crystal	theory	remark	activation energy for adatom hopping in the second easiest direction [eV]
N adatom on bare GaAs(110)	r2SCAN+rVV10	this method missed its lab check on barriers; the adatom is metastable, as it's lower once it enters or rearranges the surface; it may sink or react before it hops	2.037